DFT results

[HSEsol] Ba₂GaSn₆ (Fm3̄m) (remark: doubtful): electronic DOS in a window of about ±0.2 eV centered on the Fermi energy = 0.338 states/eV per atom
[GGA-PBEsol] A15 Nb3Si (Pm-3n), Sb substituting for Si, 1 in 8: substitutional energy = 0.44 eV
[HISS] Ni₃Ge, (100) slab, ~9 Å thick: calculated energy gap = 0.00 eV
[HSE] germanium(IV) oxide(100) (Pnma), 9.7 Å slab: surface energy = 1.49 J/m2